First-principles data

| formula | symmetry | functional | result |
|---|---|---|---|
| C22H32N2O11 | P1 | r²SCAN+rVV10 shifted to the HSE06 gap | long-wavelength limit of the optical refractive index n_∞ 1.65; ε_inf 2.72; 589 nm refractive index 1.68; long-wavelength Δn 0.086; refractive-index anisotropy at 589 nm 0.099; ν_d 35 |
| hexagonal magnesium boron nitride | - | r²SCAN shifted to the HSE06 gap | long-wavelength limit of the optical refractive index n_∞ 1.93; ε_inf 3.71; 589 nm refractive index 1.98; long-wavelength Δn 0.240; refractive-index anisotropy at 589 nm 0.251; direct optical absorption onset E_onset at 1 μm⁻¹ 2.65 eV |
| BaLaAuTe3 | Pnma | r²SCAN+rVV10 shifted to the HSE06 gap | long-wavelength limit of the optical refractive index n_∞ 2.94; ε_inf 8.66; 589 nm refractive index 3.55; long-wavelength Δn 0.048; refractive-index anisotropy at 589 nm 0.073; direct optical absorption onset E_onset at 1 μm⁻¹ 1.89 eV |
| C14H9ClN2O2S | P-1 | r²SCAN+rVV10 shifted to the HSE06 gap | long-wavelength limit of the optical refractive index n_∞ 1.97; ε_inf 3.89; 589 nm refractive index 2.09; long-wavelength Δn 0.722; refractive-index anisotropy at 589 nm 0.893; ν_d 9.6 |
| C8H16Cl2CuHg2N8 | P-1 | r²SCAN+rVV10 shifted to the HSE06 gap | long-wavelength limit of the optical refractive index n_∞ 1.68; ε_inf 2.83; 589 nm refractive index 1.70; long-wavelength Δn 0.135; refractive-index anisotropy at 589 nm 0.138; ν_d 41 |
| Ba2ZrTe2S2 | I4/mmm | r²SCAN+rVV10 shifted to the HSE06 gap | long-wavelength limit of the optical refractive index n_∞ 2.88; ε_inf 8.29; 589 nm refractive index 3.48; long-wavelength Δn 0.160; refractive-index anisotropy at 589 nm 0.263; direct optical absorption onset E_onset at 1 μm⁻¹ 1.38 eV |
| KTc(SO4)2 | R-3 | r²SCAN shifted to the HSE06 gap | long-wavelength limit of the optical refractive index n_∞ 1.72; ε_inf 2.96; 589 nm refractive index 1.76; long-wavelength Δn 0.026; refractive-index anisotropy at 589 nm 0.058; direct optical absorption onset E_onset at 1 μm⁻¹ 2.46 eV |
| Er2SiAt2 | P-3m1 | r²SCAN+rVV10 shifted to the HSE06 gap | long-wavelength limit of the optical refractive index n_∞ 3.47; ε_inf 12.1; 589 nm refractive index 2.36; long-wavelength Δn 0.849; refractive-index anisotropy at 589 nm 1.313; direct optical absorption onset E_onset at 1 μm⁻¹ 0.92 eV |
| Rb6Au2Br3Cl | C2/m | r²SCAN+rVV10 shifted to the HSE06 gap | long-wavelength limit of the optical refractive index n_∞ 1.78; ε_inf 3.18; 589 nm refractive index 1.85; long-wavelength Δn 0.014; refractive-index anisotropy at 589 nm 0.028; ν_d 14 |
| SrLa2HfO6 | R3 | r²SCAN shifted to the HSE06 gap | long-wavelength limit of the optical refractive index n_∞ 1.96; ε_inf 3.84; 589 nm refractive index 2.00; long-wavelength Δn 0.041; refractive-index anisotropy at 589 nm 0.043; ν_d 40 |
| C11H11N3O2 | Cc | r²SCAN+rVV10 shifted to the HSE06 gap | long-wavelength limit of the optical refractive index n_∞ 1.76; ε_inf 3.11; 589 nm refractive index 1.82; long-wavelength Δn 0.253; refractive-index anisotropy at 589 nm 0.323; ν_d 17 |
| CsAgNpS3 | Cmcm | r²SCAN+rVV10 shifted to the HSE06 gap | long-wavelength limit of the optical refractive index n_∞ 2.39; ε_inf 5.69; 589 nm refractive index 2.79; long-wavelength Δn 0.307; refractive-index anisotropy at 589 nm 0.703; direct optical absorption onset E_onset at 1 μm⁻¹ 2.08 eV |
| YPSe2S2 | P-1 | r²SCAN+rVV10 shifted to the HSE06 gap | long-wavelength limit of the optical refractive index n_∞ 2.43; ε_inf 5.92; 589 nm refractive index 2.57; long-wavelength Δn 0.165; refractive-index anisotropy at 589 nm 0.204; direct optical absorption onset E_onset at 1 μm⁻¹ 2.97 eV |
| CaCrAs2O7 | P21/c | r²SCAN+U shifted to the HSE06 gap | long-wavelength limit of the optical refractive index n_∞ 1.78; ε_inf 3.15; 589 nm refractive index 1.81; long-wavelength Δn 0.029; refractive-index anisotropy at 589 nm 0.027; direct optical absorption onset E_onset at 1 μm⁻¹ 3.35 eV |
| GaAlVF6 | P312 | r²SCAN+U shifted to the HSE06 gap | long-wavelength limit of the optical refractive index n_∞ 1.53; ε_inf 2.35; 589 nm refractive index 1.55; long-wavelength Δn 0.002; refractive-index anisotropy at 589 nm 0.002; ν_d 37 |
| CaCuGeO4·H2O | P21/c | r²SCAN shifted to the HSE06 gap | long-wavelength limit of the optical refractive index n_∞ 1.73; ε_inf 3.00; 589 nm refractive index 1.76; long-wavelength Δn 0.044; refractive-index anisotropy at 589 nm 0.058; ν_d 35 |
| AgCoRuF6 | P-31c | r²SCAN+U shifted to the HSE06 gap | long-wavelength limit of the optical refractive index n_∞ 1.64; ε_inf 2.68; 589 nm refractive index 1.66; long-wavelength Δn 0.049; refractive-index anisotropy at 589 nm 0.051; direct optical absorption onset E_onset at 1 μm⁻¹ 3.77 eV |
| K2InNpBr8 | P2/m | r²SCAN+rVV10 shifted to the HSE06 gap | long-wavelength limit of the optical refractive index n_∞ 1.79; ε_inf 3.22; 589 nm refractive index 1.86; long-wavelength Δn 0.084; refractive-index anisotropy at 589 nm 0.150; direct optical absorption onset E_onset at 1 μm⁻¹ 2.46 eV |
| TlLa2SbO7 | Imma | r²SCAN shifted to the HSE06 gap | long-wavelength limit of the optical refractive index n_∞ 2.06; ε_inf 4.24; 589 nm refractive index 2.12; long-wavelength Δn 0.012; refractive-index anisotropy at 589 nm 0.014; ν_d 25 |
| Sr5Al2Sb6 | Pnma | r²SCAN+rVV10 shifted to the HSE06 gap | long-wavelength limit of the optical refractive index n_∞ 3.27; ε_inf 10.7; 589 nm refractive index 4.18; long-wavelength Δn 0.495; refractive-index anisotropy at 589 nm 0.763; direct optical absorption onset E_onset at 1 μm⁻¹ 1.58 eV |
| C3H5CuN4S | P21/c | r²SCAN+rVV10 shifted to the HSE06 gap | long-wavelength limit of the optical refractive index n_∞ 1.88; ε_inf 3.54; 589 nm refractive index 1.94; long-wavelength Δn 0.207; refractive-index anisotropy at 589 nm 0.236; ν_d 20 |
| CdInF5 | C2/c | r²SCAN shifted to the HSE06 gap | long-wavelength limit of the optical refractive index n_∞ 1.47; ε_inf 2.17; 589 nm refractive index 1.48; long-wavelength Δn 0.016; refractive-index anisotropy at 589 nm 0.017; ν_d 66 |
| LiBaMnO3 | Cmcm | r²SCAN+U shifted to the HSE06 gap | long-wavelength limit of the optical refractive index n_∞ 1.98; ε_inf 3.93; 589 nm refractive index 2.03; long-wavelength Δn 0.173; refractive-index anisotropy at 589 nm 0.200; ν_d 28 |
| C13H13BrF3NO5 | P-1 | r²SCAN+rVV10 shifted to the HSE06 gap | long-wavelength limit of the optical refractive index n_∞ 1.66; ε_inf 2.74; 589 nm refractive index 1.69; long-wavelength Δn 0.251; refractive-index anisotropy at 589 nm 0.290; ν_d 27 |
| C9H13NO6 | P21 | r²SCAN+rVV10 shifted to the HSE06 gap | long-wavelength limit of the optical refractive index n_∞ 1.56; ε_inf 2.45; 589 nm refractive index 1.58; long-wavelength Δn 0.032; refractive-index anisotropy at 589 nm 0.034; ν_d 72 |
| K5V3F14 | Cccm | r²SCAN+U shifted to the HSE06 gap | long-wavelength limit of the optical refractive index n_∞ 1.46; ε_inf 2.13; 589 nm refractive index 1.47; long-wavelength Δn 0.016; refractive-index anisotropy at 589 nm 0.014; ν_d 53 |
| Ba2ZnPN | P21/m | r²SCAN+rVV10 shifted to the HSE06 gap | long-wavelength limit of the optical refractive index n_∞ 2.75; ε_inf 7.55; 589 nm refractive index 3.48; long-wavelength Δn 0.354; refractive-index anisotropy at 589 nm 0.503; direct optical absorption onset E_onset at 1 μm⁻¹ 1.77 eV |
| CsKAsP2 | Fmmm | r²SCAN+rVV10 shifted to the HSE06 gap | long-wavelength limit of the optical refractive index n_∞ 2.64; ε_inf 6.95; 589 nm refractive index 2.75; long-wavelength Δn 0.741; refractive-index anisotropy at 589 nm 1.695; direct optical absorption onset E_onset at 1 μm⁻¹ 1.61 eV |
| sodium tetrabromoaluminate (NaAlBr4) | Pnma | r²SCAN+rVV10 shifted to the HSE06 gap | long-wavelength limit of the optical refractive index n_∞ 1.73; ε_inf 2.98; 589 nm refractive index 1.76; long-wavelength Δn 0.008; refractive-index anisotropy at 589 nm 0.008; ν_d 37 |
| AgBiOS | Pcca | r²SCAN shifted to the HSE06 gap | long-wavelength limit of the optical refractive index n_∞ 2.93; ε_inf 8.59; 589 nm refractive index 3.25; long-wavelength Δn 0.103; refractive-index anisotropy at 589 nm 0.184; direct optical absorption onset E_onset at 1 μm⁻¹ 2.55 eV |
| CsHfCl5 | Immm | r²SCAN+rVV10 shifted to the HSE06 gap | long-wavelength limit of the optical refractive index n_∞ 1.80; ε_inf 3.23; 589 nm refractive index 1.84; long-wavelength Δn 0.062; refractive-index anisotropy at 589 nm 0.068; ν_d 28 |
| Mg2In2S5 | P-3m1 | r²SCAN+rVV10 shifted to the HSE06 gap | long-wavelength limit of the optical refractive index n_∞ 2.33; ε_inf 5.41; 589 nm refractive index 2.47; long-wavelength Δn 0.168; refractive-index anisotropy at 589 nm 0.219; direct optical absorption onset E_onset at 1 μm⁻¹ 2.49 eV |